scalar-relativistic MP2 run on single gas-phase pair of neutral Mn and W atoms, lowest electronic state found, spin-unrestricted (remark: unlike r2SCAN's) finished: net number of unpaired spins (0.7 Å apart) = 1
scalar-relativistic LDA run on single gas-phase pair of neutral Ag and Lu atoms, lowest electronic state found, spin-unrestricted (remark: unlike r2SCAN's) finished: net number of unpaired spins (1.6 Å apart) = 0.00